Q: What does r2SCAN+rVV10 give for NaKRbBr3 (space group P2_1/m)?
A: The conduction-band density-of-states effective mass is 0.38 m₀, the effective density of states in the conduction band at 300 K is 5.9e+18 per cm³, the energy separation to the next conduction band is 1.04 eV, the effective hole mass is 1.6 m₀, the m*_DOS,h is 6.8 m₀ and the effective density of states in the valence band at 300 K is 4.5e+20 per cm³.

Q: What does DFT (r2SCAN) give for W3MgK4O12 (space group P-1)?
A: The conduction-band density-of-states effective mass is 1.0 m₀, the effective density of states in the conduction band at 300 K is 2.5e+19 per cm³, the energy separation to the next conduction band is 0.08 eV, the effective hole mass is 42 m₀, the m*_DOS,h is 18 m₀ and the effective density of states in the valence band at 300 K is 2e+21 per cm³.

Task: estimate the DFT (r2SCAN) result for Li2OHI (space group Pnma).
Answer: conduction-band density-of-states effective mass 0.42 m₀, effective density of states in the conduction band at 300 K 6.8e+18 per cm³, energy separation to the next conduction band 0.58 eV, effective hole mass 3.0 m₀, m*_DOS,h 8.8 m₀ and effective density of states in the valence band at 300 K 6.5e+20 per cm³

Q: What does r2SCAN+U give for hexagonal strontium cobaltite?
A: The conduction-band density-of-states effective mass is 8.5 m₀, the effective density of states in the conduction band at 300 K is 6.2e+20 per cm³, the E(next same-spin CB) − E(lowest CB) is 0.00 eV, the energy separation to the opposite-spin conduction band minimum is 0.31 eV, the effective hole mass is 3.1 m₀ and the m*_DOS,h is 2.5 m₀.

Task: estimate the DFT (r2SCAN) result for SrGe2O3S2 (space group P2_1/c).
Answer: conduction-band density-of-states effective mass 0.39 m₀, effective density of states in the conduction band at 300 K 6.1e+18 per cm³, energy separation to the next conduction band 1.02 eV, effective hole mass 5.5 m₀, m*_DOS,h 7.4 m₀ and effective density of states in the valence band at 300 K 5.1e+20 per cm³

Q: What does DFT (r2SCAN) give for Ac2CuSnO6 (space group C2/m)?
A: The conduction-band density-of-states effective mass is 14 m₀, the effective density of states in the conduction band at 300 K is 1.3e+21 per cm³, the E(next same-spin CB) − E(lowest CB) is 1.99 eV, the effective hole mass is 1.8 m₀, the m*_DOS,h is 1.9 m₀ and the effective density of states in the valence band at 300 K is 6.3e+19 per cm³.

Task: estimate the r2SCAN+rVV10 result for Rb3Li2PuBr9 (space group P-3m1).
Answer: conduction-band density-of-states effective mass 9.1 m₀, effective density of states in the conduction band at 300 K 6.9e+20 per cm³, E(next same-spin CB) − E(lowest CB) 0.17 eV, effective hole mass 2.2 m₀, m*_DOS,h 4.7 m₀ and effective density of states in the valence band at 300 K 2.5e+20 per cm³

Q: What does DFT (r2SCAN) give for lithium hydrogen selenite (space group P2_12_12_1)?
A: The conduction-band density-of-states effective mass is 4.2 m₀, the effective density of states in the conduction band at 300 K is 2.1e+20 per cm³, the energy separation to the next conduction band is 0.00 eV, the effective hole mass is 4.8 m₀, the m*_DOS,h is 6.4 m₀ and the effective density of states in the valence band at 300 K is 4.1e+20 per cm³.

Q: What does r2SCAN+rVV10 give for ScHgCsBr6 (space group P312)?
A: The conduction-band density-of-states effective mass is 1.1 m₀, the effective density of states in the conduction band at 300 K is 2.9e+19 per cm³, the energy separation to the next conduction band is 0.96 eV, the effective hole mass is 5.9 m₀, the m*_DOS,h is 11 m₀ and the effective density of states in the valence band at 300 K is 9.1e+20 per cm³.

Task: estimate the r2SCAN+rVV10 result for rubidium tetrachlorogallate (space group Pnma).
Answer: conduction-band density-of-states effective mass 0.59 m₀, effective density of states in the conduction band at 300 K 1.1e+19 per cm³, energy separation to the next conduction band 0.18 eV, effective hole mass 5.3 m₀, m*_DOS,h 9.2 m₀ and effective density of states in the valence band at 300 K 7.1e+20 per cm³

Q: What does r2SCAN+rVV10 give for PrHAt2 (space group R3m)?
A: The conduction-band density-of-states effective mass is 3.1 m₀, the effective density of states in the conduction band at 300 K is 1.4e+20 per cm³, the energy separation to the next conduction band is 0.61 eV, the effective hole mass is 1.0 m₀, the m*_DOS,h is 1.3 m₀ and the effective density of states in the valence band at 300 K is 3.8e+19 per cm³.

Q: What does r2SCAN+rVV10 give for Li2CsBr3 (space group Pbcn)?
A: The conduction-band density-of-states effective mass is 0.37 m₀, the effective density of states in the conduction band at 300 K is 5.5e+18 per cm³, the energy separation to the next conduction band is 0.86 eV, the effective hole mass is 1.9 m₀, the m*_DOS,h is 5.2 m₀ and the effective density of states in the valence band at 300 K is 3e+20 per cm³.

Task: estimate the r2SCAN+U result for NaFe2HP2O8 (space group P-1).
Answer: conduction-band density-of-states effective mass 0.75 m₀, effective density of states in the conduction band at 300 K 1.6e+19 per cm³, E(next same-spin CB) − E(lowest CB) 0.21 eV, energy separation to the opposite-spin conduction band minimum 0.13 eV, m*_DOS,h 22 m₀ and effective density of states in the valence band at 300 K 2.5e+21 per cm³

Q: What does r2SCAN+U give for MoKRb2F6 (space group Fm-3m)?
A: The conduction-band density-of-states effective mass is 0.33 m₀, the effective density of states in the conduction band at 300 K is 4.8e+18 per cm³, the E(next same-spin CB) − E(lowest CB) is 1.47 eV, the energy separation to the opposite-spin conduction band minimum is 0.17 eV, the effective hole mass is 22 m₀ and the m*_DOS,h is 25 m₀.

Q: What does r2SCAN+rVV10 give for CuKCl2 (space group R-3m)?
A: The conduction-band density-of-states effective mass is 0.67 m₀, the effective density of states in the conduction band at 300 K is 1.4e+19 per cm³, the energy separation to the next conduction band is 2.86 eV, the effective hole mass is 13 m₀, the m*_DOS,h is 21 m₀ and the effective density of states in the valence band at 300 K is 2.5e+21 per cm³.

Task: estimate the r2SCAN+rVV10 result for GaSi2HS (space group R3m).
Answer: conduction-band density-of-states effective mass 0.26 m₀, effective density of states in the conduction band at 300 K 3.2e+18 per cm³, energy separation to the next conduction band 1.99 eV, effective hole mass 0.48 m₀, m*_DOS,h 2.1 m₀ and effective density of states in the valence band at 300 K 7.5e+19 per cm³

Task: estimate the r2SCAN+U result for ilmenite nickel titanate.
Answer: conduction-band density-of-states effective mass 13 m₀, effective density of states in the conduction band at 300 K 1.1e+21 per cm³, E(next same-spin CB) − E(lowest CB) 0.01 eV, effective hole mass 9.7 m₀, m*_DOS,h 15 m₀ and effective density of states in the valence band at 300 K 1.5e+21 per cm³

Q: What does DFT (r2SCAN) give for Ru3PbNa2O8 (space group R3m)?
A: The conduction-band density-of-states effective mass is 18 m₀, the effective density of states in the conduction band at 300 K is 1.9e+21 per cm³, the E(next same-spin CB) − E(lowest CB) is 0.11 eV, the effective hole mass is 0.84 m₀, the m*_DOS,h is 0.83 m₀ and the effective density of states in the valence band at 300 K is 1.9e+19 per cm³.

Q: What does r2SCAN+U give for CoLaAsO6 (space group C2)?
A: The conduction-band density-of-states effective mass is 7.0 m₀, the effective density of states in the conduction band at 300 K is 4.6e+20 per cm³, the E(next same-spin CB) − E(lowest CB) is 0.75 eV, the energy separation to the opposite-spin conduction band minimum is 0.22 eV, the effective hole mass is 2.9 m₀ and the m*_DOS,h is 1.7 m₀.

Task: estimate the DFT (r2SCAN) result for Au2B2Se3S (space group C2).
Answer: conduction-band density-of-states effective mass 0.21 m₀, effective density of states in the conduction band at 300 K 2.4e+18 per cm³, energy separation to the next conduction band 0.46 eV, effective hole mass 0.70 m₀, m*_DOS,h 1.9 m₀ and effective density of states in the valence band at 300 K 6.5e+19 per cm³

Q: What does r2SCAN+rVV10 give for Cs3BiO3 (space group P213)?
A: The conduction-band density-of-states effective mass is 6.3 m₀, the effective density of states in the conduction band at 300 K is 4e+20 per cm³, the energy separation to the next conduction band is 0.00 eV, the effective hole mass is 9.9 m₀, the m*_DOS,h is 15 m₀ and the effective density of states in the valence band at 300 K is 1.5e+21 per cm³.

Task: estimate the r2SCAN+rVV10 result for MgK3Rb3Cl8 (space group R-3m).
Answer: conduction-band density-of-states effective mass 0.51 m₀, effective density of states in the conduction band at 300 K 9.1e+18 per cm³, energy separation to the next conduction band 1.61 eV, effective hole mass 6.2 m₀, m*_DOS,h 14 m₀ and effective density of states in the valence band at 300 K 1.3e+21 per cm³

Q: What does DFT (r2SCAN) give for PuFrF6 (space group R-3)?
A: The conduction-band density-of-states effective mass is 34 m₀, the effective density of states in the conduction band at 300 K is 5e+21 per cm³, the E(next same-spin CB) − E(lowest CB) is 0.71 eV, the energy separation to the opposite-spin conduction band minimum is 0.33 eV, the m*_DOS,h is 40 m₀ and the effective density of states in the valence band at 300 K is 6.4e+21 per cm³.

Task: estimate the DFT (r2SCAN) result for PuZnRbF6 (space group Imma).
Answer: conduction-band density-of-states effective mass 19 m₀, effective density of states in the conduction band at 300 K 2.1e+21 per cm³, E(next same-spin CB) − E(lowest CB) 0.00 eV, energy separation to the opposite-spin conduction band minimum 1.22 eV, m*_DOS,h 36 m₀ and effective density of states in the valence band at 300 K 5.5e+21 per cm³

Task: estimate the DFT (r2SCAN) result for Ni3NbMg2Sb3 (space group Cc).
Answer: conduction-band density-of-states effective mass 1.7 m₀, effective density of states in the conduction band at 300 K 5.8e+19 per cm³, energy separation to the next conduction band 0.03 eV, effective hole mass 0.76 m₀, m*_DOS,h 1.2 m₀ and effective density of states in the valence band at 300 K 3.4e+19 per cm³

Q: What does r2SCAN+rVV10 give for ZrLa3Tl3S8 (space group R-3m)?
A: The conduction-band density-of-states effective mass is 1.1 m₀, the effective density of states in the conduction band at 300 K is 3e+19 per cm³, the energy separation to the next conduction band is 0.40 eV, the effective hole mass is 0.53 m₀, the m*_DOS,h is 0.58 m₀ and the effective density of states in the valence band at 300 K is 1.1e+19 per cm³.

Task: estimate the r2SCAN+U result for iron orthotitanate (space group C2/c).
Answer: conduction-band density-of-states effective mass 1.1 m₀, effective density of states in the conduction band at 300 K 2.8e+19 per cm³, E(next same-spin CB) − E(lowest CB) 0.39 eV, energy separation to the opposite-spin conduction band minimum 0.10 eV, effective hole mass 4.9 m₀ and m*_DOS,h 3.8 m₀

Task: estimate the r2SCAN+rVV10 result for Ba2AtBrF2 (space group P4mm).
Answer: conduction-band density-of-states effective mass 0.55 m₀, effective density of states in the conduction band at 300 K 1e+19 per cm³, energy separation to the next conduction band 0.35 eV, effective hole mass 1.6 m₀, m*_DOS,h 4.8 m₀ and effective density of states in the valence band at 300 K 2.6e+20 per cm³

Task: estimate the r2SCAN+rVV10 result for Ba3AlS4Br (space group Pnma).
Answer: conduction-band density-of-states effective mass 0.76 m₀, effective density of states in the conduction band at 300 K 1.7e+19 per cm³, energy separation to the next conduction band 0.18 eV, effective hole mass 1.6 m₀, m*_DOS,h 3.4 m₀ and effective density of states in the valence band at 300 K 1.6e+20 per cm³

Q: What does DFT (r2SCAN) give for Al4GeS4 (space group Pa-3)?
A: The conduction-band density-of-states effective mass is 2.8 m₀, the effective density of states in the conduction band at 300 K is 1.2e+20 per cm³, the energy separation to the next conduction band is 0.00 eV, the effective hole mass is 1.7 m₀, the m*_DOS,h is 3.3 m₀ and the effective density of states in the valence band at 300 K is 1.5e+20 per cm³.

Task: estimate the DFT (r2SCAN) result for CsAsOF4 (space group P2_1/c).
Answer: conduction-band density-of-states effective mass 0.85 m₀, effective density of states in the conduction band at 300 K 2e+19 per cm³, energy separation to the next conduction band 0.30 eV, effective hole mass 32 m₀, m*_DOS,h 21 m₀ and effective density of states in the valence band at 300 K 2.3e+21 per cm³

Task: estimate the r2SCAN+U result for NiPbNa2O4 (space group P2/m).
Answer: conduction-band density-of-states effective mass 0.38 m₀, effective density of states in the conduction band at 300 K 5.8e+18 per cm³, E(next same-spin CB) − E(lowest CB) 1.46 eV, effective hole mass 2.2 m₀, m*_DOS,h 6.5 m₀ and effective density of states in the valence band at 300 K 4.2e+20 per cm³